Calculated properties

intermediate in the aqueous cleavage of the Si-Br bond of Si(SiH3)3-Br (a cluster model of silicon after a halogen's etch) by HF2⁻, 1 further explicit water, etchant at 1 mol/L, associative path; at this point: adduct
functional: ωB97M-V/SMD//B3LYP-D4
Si-Br Wiberg bond order (bond to the leaving group): 0.31
q_IAO(central Si): 0.39 e
IAO charge on the leaving Br: -0.66 e
Wiberg bond index of the newly formed Si–F bond: 0.41